Compound	Space group	System	Method	Remark	Result	lab value
Mo4S3Se4Te	Pm, No. 6	selenium-site arsenic (site 4 of 4), site fraction 1/8	DFT (PBE)	doubtful: it includes the strain energy of another functional's geometry	substitution energy E_sub 1.42 eV	-
2H-SnS2	-	two-dimensional crystal, layer count 1	HSE06@PBE	-	electron affinity χ 4.94 eV	SnS2 (P-3m1): electron affinity 4.24 eV